Simulation summary

DFT-PBEsol predicts that BiGa₂Ni₄ZrHf₃Sb (space group C2, #5) has an average volume per atom of 17.7 Å^3/atom.
PET-OMat-S (machine-learned potential) predicts that AgAu₈Pd₂ (space group C2/m, #12) has a polycrystalline shear modulus in the Voigt-Reuss-Hill approximation of 23.14 GPa, an E_Hill of 65.69 GPa, a Hill-averaged Poisson ratio of 0.419, a longitudinal sound velocity vl (polycrystalline) of 3.177 km/s, a transverse acoustic velocity vT in polycrystalline form of 1.185 km/s and a θD from elastic constants of 154.6 K.